Task: estimate the SevenNet-l3i5 (machine-learned potential) result for Ba₃Ti₂SnO₉ [P4/mmm].
Answer: lowest optical phonon at the zone centre (negative if imaginary) -273.2 cm⁻¹